DFT results

According to optB88-vdW//rev-vdW-DF2, Co(acac)2 adsorbed on Al/Co-terminated CoAl(110) (acac: acetylacetonate) (remark: the same calculation in rev-vdW-DF2 missed its lab check on binding energies) has a Gibbs free energy change on adsorption (harmonic) at 200 °C and 10 Pa of -0.84 eV, a Gibbs free energy change on adsorption (harmonic) at 300 °C and 10 Pa of -0.47 eV and a Gibbs free energy change on adsorption (harmonic) at 400 °C and 10 Pa of -0.11 eV.
At the r²SCAN+rVV10 level, wurtzite AlN:Zr with 6.25% cation-site substitution and 2.08% of cation sites vacant for charge compensation ((0001) film, -1% epitaxial strain, one Al44Zr3N48 SQS supercell) (remark: this method missed its lab check) shows an electromechanical coupling factor kt² of 10.3 %.
At the optB88-vdW//r²SCAN+rVV10 level, the reaction butanal → butanal* (bound by its C and its O) on amorphous WO3 with 4.1 OH/nm² (model of the native oxide on W) (1.46 nm² surface unit cell) (remark: not checked against measurements; one patch of a glass that a learned potential made) shows a reaction energy from the separated reactants to the adsorbed products of -0.66 eV.
According to optB88-vdW//rev-vdW-DF2, adsorbed HCOOH on Rh(111) with preadsorbed C at 4.0 atoms/nm² (1.01 nm² surface supercell) (remark: the same calculation in rev-vdW-DF2 missed its lab check on clean surfaces) has a binding energy to the surface (negative if bound) of -0.83 eV.
According to HSE06 on r²SCAN+rVV10 geometries, paired La_Hf and V_O at the 180° DW on (100) in o-HfO2 (Pca2_1) (same sign of tetragonal distortion in both domains, no polar-layer offset, defect of charge +1 at fractional coordinates (0, 0, 0) and (0.25, -0.25, -0.25) of the paraelectric parent, 3-coordinated oxygen site, wall area 51 Å² per defect) (remark: not checked against measurements; the wall slides freely from some places; the fixed cell favours places midway through a step; the wall is held partway through a step, so it depends on the defects' spacing; uncorrected for its images' field, which can attract the wall) has a defect–wall interaction energy, with attraction counted as positive of 0.095 eV.
At the LAK level, Na3Cu4S4 in Pbam (r2SCAN structure, axes c < a < b) shows a ballistic conductance per unit area across the (001) plane of 0.343 ×10¹⁵ S/m², a ballistic conductance per unit area across the (100) plane of 0.0276 ×10¹⁵ S/m², a ballistic conductance per unit area across the (010) plane of 0.0204 ×10¹⁵ S/m², a ballistic conductance per unit area across the (110) plane of 0.0267 ×10¹⁵ S/m², a ballistic conductance per unit area across the (101) plane of 0.306 ×10¹⁵ S/m² and a ballistic conductance per unit area across the (011) plane of 0.333 ×10¹⁵ S/m².
According to r²SCAN on r²SCAN+rVV10 geometries, the reaction Si-O + NH3 → Si-NH2 + H-O of one molecule with one Si-O bond in a-Al2SiO5 (one typical site, d(Si–O) = 1.61 Å, ∠Si–O–Al = 150°, attacked Si coordination 4 O, leaving O coordination 1 Si + 1 Al) (remark: barely checked against measurements; a learned potential made the glass; other bonds change too; probably about 0.2 eV too low, to judge by coupled cluster on molecules; the search is unsure in glasses with a metal; the highest of 2 saddles; includes the molecule's move from another atom, where it may react more easily; the attacked bond doesn't fully break; a higher saddle may lie on the way) has a ΔE‡ relative to the molecule's lowest minimum beside the bond of 1.06 eV.
According to r²SCAN+rVV10, Si(100)-(2×1) with one NH2 and one H on each dimer (NH2 all on the same side of the row) and adsorbed SiH3(NiPr2) (molecular adsorbate, areal density 0.85 nm⁻²) has a shortest adsorbate-surface Si(ads)···H(surf) contact (non-bonded) of 2.75 Å and a largest-magnitude change in Si-H bond length on adsorption (signed) of -0.013 Å.
According to rev-vdW-DF2, an adlayer of SiF on Si-terminated tetragonal WSi2(112) (1.24 nm² cell) (remark: not checked against measurements; the surface itself rearranges) has an integral formation energy per adsorbate at 4.8 nm⁻² coverage, vs. HF(g), SiH4(g) and H2(g) of -1.42 eV, an integral formation energy per adsorbate at 8.0 nm⁻² coverage, vs. HF(g), SiH4(g) and H2(g) of -1.38 eV and an integral formation energy per adsorbate at 11.3 nm⁻² coverage, vs. HF(g), SiH4(g) and H2(g) of -1.23 eV.
At the r²SCAN on r²SCAN+rVV10 geometries level, a surface O atom (bonded to 2 H and 3 Mg; donating an H bond to Cl, donating an H bond to O; 0.2 Å above the adsorbate-free surface's top heavy atom) beside intact adsorbed TiCl4 on hydroxylated MgO(111) surface with 13.1 bridging OH groups per nm² (1.09 nm⁻² coverage) (remark: a bond of the surface opens) shows a Bader atomic charge q(O) in the electronic ground state of -1.44 e and a Bader charge of O with the core hole (hole charge included) of -0.93 e.
According to binary-encounter-Bethe (BEB) theory on Hartree-Fock orbitals with an ωB97M-V threshold, gaseous SeCl(OMe) (name: chloro(methoxo)selenium) (remark: not checked against measurements) has a total electron-impact ionization cross section at the peak of 11.0 Å² and an incident electron energy at maximum ionization cross section of 74 eV.
According to LAK ΔSCF on r²SCAN geometries, an In atom (neighbours O at 2.11, 2.15, 2.17, 2.23, 2.36 and 2.47 Å; nearest metal Ga at 3.12 Å) in amorphous In-Ga-Zn oxide (In:Ga:Zn = 2:1:1) (defect-free, quenched sample 3) (remark: not checked against measurements; a learned potential made the glass) has an EB(In 3d) − ⟨EB(In 3d, defect-free film)⟩ of 0.24 eV.
According to ωB97M-V//ωB97X-D3(BJ), the gas-phase dissociation Ni(CO)(PH3) → Ni(CO) + PH3 (remark: not checked against measurements) has a bond dissociation energy at 0 K of 1.42 eV.
According to HSE06, a native silicon interstitial (Si_i) in 4H-SiC in P63mc (4H polytype, charge -1, spin 1/2, about C1 symmetry, nucleus: Si with 4 C at 1.88 to 1.92 Å, 2.91 Å from the atom with the most spin) (remark: this charge is never the stable one; the isotropic part lacks core polarization) has a ²⁹Si principal hyperfine coupling constant (smallest in magnitude) of -2.01 MHz, a ²⁹Si principal hyperfine coupling constant (intermediate in magnitude) of -2.27 MHz and a largest-magnitude principal component of A(²⁹Si) of -5.83 MHz.
According to r²SCAN+rVV10, an antiparallel bilayer of InSe in AbbA BaaB stacking (sites labeled bottom to top, uppercase for anions and lowercase for cations) (remark: not checked against measurements) has a VBM relative to the vacuum level above (at 0.15 of the way from Γ to K) of -5.961 eV, a layer-resolved VBM weight (layer 1, numbered bottom to top) of 50 %, a layer-resolved VBM weight (layer 2, numbered bottom to top) of 50 %, a Γ-valley conduction band edge Ec relative to the vacuum level on the upper side of -4.412 eV, a contribution of layer 1 from the bottom to the conduction band minimum of 50 % and a contribution of layer 2 from the bottom to the conduction band minimum of 50 %.
According to LAK on r²SCAN geometries, a Ga atom (bonded to 4 O at 1.80 to 1.88 Å) in non-crystalline In-Ga oxide of metal composition In:Ga = 1:2 (quenched structure 2, no defects) (remark: such values missed their lab check; a learned potential made the glass; the sign means little, as η is near 1) has a C_Q(⁷¹Ga) of -12.0 MHz.
At the HSE06 on r²SCAN+rVV10 geometries level, P21/c-phase ZrO2 with 6.25% of cation sites Al, 3.12% of cation sites Ge and 1.56% of O sites vacant to compensate charge (σ = 0, single SQS configuration, Zr29Al2GeO63) (remark: not checked against measurements) shows a computed bandgap energy (counting any defect levels) of 5.05 eV.
At the ωB97X-D3(BJ) level, the product-side complex on the gas-phase ligand-exchange pathway from RhCl(CO)2 + Zn(C2H5)2 to Rh(C2H5)(CO)2 + Zn(C2H5)Cl (in the singlet electronic state) shows a Rh-Cl bond length (bond that breaks during the reaction) of 2.41 Å, a bond order (Mayer) of the Rh–Cl bond broken on going from reactants to products of 0.47, a Zn-C bond length (bond that breaks during the reaction) of 2.53 Å, a bond order (Mayer) of the Zn–C bond broken on going from reactants to products of 0.20, a Rh-C bond distance (bond that forms during the reaction) of 2.12 Å and a Rh-C Mayer bond order (bond formed by the reaction) of 0.69.
According to HSE06 on r²SCAN+rVV10 geometries, an M-phase (P21/c) ZrO2 (111) film with 3 layers of metal ions and vacuum on both sides (unpassivated) (remark: not checked against measurements; the k-mesh can miss a band edge) has an electron affinity from the bulk CBM, averaged over both surfaces of 2.69 eV.
According to rev-vdW-DF2//r²SCAN+rVV10, trimethylaluminium adsorbed on bare Cu(111) (0.88 nm² cell) (remark: this method missed its lab check on desorption) has a molecular E_ads, negative for exothermic adsorption of -0.74 eV.
At the r2SCAN level, a Zn atom (neighbours O at 1.96, 2.09, 2.22 and 2.29 Å; H at 1.68 Å; nearest metal Zn at 2.70 Å; 1.68 Å from the defect) at interstitial H (charge -1; as H on metal; nearest metals Zn at 1.7 Å, Zn at 1.8 Å, Zn at 1.9 Å, In at 3.3 Å and In at 3.3 Å) in a-InGaZnO (In:Ga:Zn = 5:1:3) (remark: not checked against measurements; a learned potential made the glass; usually not the lowest form at this charge; without the cell's charged background, about 0.2 eV higher per unit of positive charge; with the core hole its sign may differ) shows an initial-state Zn 1s core-level shift (CLS) from the mean Zn binding energy in the defect-free film of 0.49 eV and an initial-state zinc 1s core-electron binding energy minus that of the same atom without the defect of -0.07 eV.
At the rev-vdW-DF2 level, CH3O adsorbed on the Ru(10-11) surface shows an adsorbate net charge from Bader charge analysis of -0.46 e, an adsorbate-induced work function change, one adsorbate per 0.93 nm² of -0.65 eV and a maximum harmonic vibrational wavenumber of the adsorbate of 3020 1/cm.
According to ωB97M-V/SMD//B3LYP-D4, aqueous-phase Ge–O bond scission by HF + H3O⁺ in the SiGe model cluster GeH2(SiH3)-OH (reactants plus 3 explicit H2O, preformed etchant complex conc. 1 M, associative mechanism) (remark: this method missed its lab check; the change with temperature is unreliable; rough, as its top isn't a saddle) has an overall free-energy barrier ΔG‡ (80 °C, largest climb from the reactants or any earlier minimum) of 34.6 kJ mol⁻¹ and a log10(k_Eyring/s⁻¹) per bond at 80 °C with 1 mol/L pre-associated etchant of 7.8.
At the HSE06-D3//r²SCAN+rVV10 level, bis(N,N'-diisopropylacetamidinato)manganese adsorbed on α-cristobalite SiO2(101) with 4.9 single silanols per nm² (coverage 0.61 per nm², reacted: MnC16H36N4 (with H2 from the surface, on O), 2 Mn-N bonds opened) (remark: the same calculation in r2SCAN+rVV10 missed its lab check; other products may be lower) shows an energy of reactive adsorption from the gas phase, negative for exothermic adsorption of -3.42 eV.